Si: silicon with 1 As and 2 C added, and 2 Si removed, structure 578a2c by r2SCAN => E − E_start -0.37 eV